DFT results

According to r2SCAN+D3(BJ), V substituting for Sn in SrSnS3 (R-3) (1 in 6) has a substitution energy of -1.0 eV.
At the DFT-r2SCAN level, the (112̄0) surface of hexagonal LuFrS₂ (P6₃/mmc) (9.9 Å slab) shows a computed band gap of 2.5 eV.
According to DFT-PBEsol, monoclinic TiSbTe (C2/m) (remark: doubtful: the average over energy may be far from the value at the Fermi level itself, and can even change the other way) has a density of states within about 0.4 eV of the Fermi level of 0.287 states/eV per atom.
According to DFT-PBEsol, hexagonal Fr₃TeSe (P6̄) has a lattice constant a of 9.718 Å and a lattice constant c of 5.876 Å.
According to AM05, Ti4Al3 (Cmmm) has a density of states within about 0.4 eV of the Fermi level of 0.707 states/eV per atom.
According to DFT (LDA), the (311) surface of cubic Sn₂Cu (Fm3̄m) (9.6 Å slab) has a work function of 4.4 eV.
According to vdW-DF-cx, a neutral Ti-on-Au antisite in TiPtAu (I4mm) (27-atom cell, from the pure elements) (remark: doubtful: it includes the strain energy of another functional's geometry) has a formation energy of 1.0 eV.
At the DFT-r2SCAN level, a neutral selenium vacancy (V_Se) (next to 2 Cd and 2 Zn) in orthorhombic ZnCd₃Se₄ (Amm2) (32-atom supercell) shows a mean outward shift of the defect site's first shell of neighbours of -0.023 Å and a largest shift of a host atom of 0.699 Å.
At the HSE03 level, a thin film exposing the (010) face of CuPdCa₃ (~8 Å thick, indexed on the ordered crystal's axes, outermost Ca replaced by Sr) shows a computed band gap of 0.0 eV.
At the mTASK level, cubic AlLuF₆ (Fm3̄m) (remark: doubtful) shows a hole mass (harmonic mean over directions) of 6.610 m_e.
According to DFT-PBEsol, the (010) surface of orthorhombic PdCs₂Te₂ (Immm) (16.4 Å slab) has an ionization potential of 3.9 eV.
At the DFT-r2SCAN level, the (11-20) surface of CaCdPH (P63mc) (4.2 Å film) shows an ionization potential of 4.9 eV.
At the DFT-r2SCAN level, a neutral gold vacancy (V_Au) in tetragonal AuTa₃ (P4/mmm) (32-atom host supercell, Ta-rich regime) shows a formation energy of 2.2 eV.
According to PET-OMat-S (machine-learned potential), monoclinic SnMnSe₄ (P2/m) (remark: doubtful: it includes the strain energy of another functional's geometry) has a formation energy of -0.4 eV per atom.
According to DFT-HSE06, a neutral gold-on-iodine antisite defect (Au_I) in rhombohedral AuSr₄N₂I (R3̄m) (32-atom supercell) has a computed widest gap near the Fermi level of 1.381 eV and a computed gap between filled and empty levels of 1.381 eV.
According to HISS+SOC, the (112̄0) surface of trigonal SnAuNiSb (P3m1) (6.2 Å slab) (remark: doubtful: it includes the strain energy of another functional's geometry) has a surface energy of 0.9 J/m².
At the BEEF-vdW level, the (100) surface of tetragonal FeZr₂Si₂ (P4/mbm) (9.2 Å slab) shows a density of states within about 0.2 eV of the Fermi level of 0.728 states/eV per atom.
At the DFT-PBEsol level, the (101) surface of tetragonal Zn₃AgRh₂ (P4/mmm) (11.5 Å slab) shows a work function of 4.2 eV.
At the DFT-PBEsol level, the (110) surface of ScNi2Sb (Fm-3m) (8.7 Å film) shows a surface energy of 1.2 J/m².
At the DFT-r2SCAN level, the (101̄0) surface of trigonal CrTl₂NaCl₆ (P3̄m1) (11.9 Å slab) shows an ionization potential of 6.6 eV.
At the DFT-PBEsol level, monoclinic Ga₂CuAgTe₂Se₂ (C2) shows a volume of 25 Å³ per atom.
At the DFT (LDA) level, HfGa2-type Al₂Ti shows a density of states within about 0.4 eV of the Fermi level of 0.462 states/eV per atom.
According to DFT-HSE06, neutral interstitial nitrogen (Nᵢ) in rhombohedral HfGe₂Si₃N₈ (R3̄m) (28-atom supercell, elemental reference states) (remark: doubtful: two programs disagree under PBEsol) has a formation energy of 3.4 eV.
At the PET-MAD-S 1.6 (machine-learned potential) level, CsHgBiF6 (P312) shows a shear modulus (Hill average) of 4.96 GPa, a Young's modulus (Hill average) of 13.85 GPa, an elastic constant C11 of 39.84 GPa, an elastic constant C12 of 33.67 GPa, an elastic constant C13 of 15.37 GPa and an elastic constant C33 of 19.35 GPa.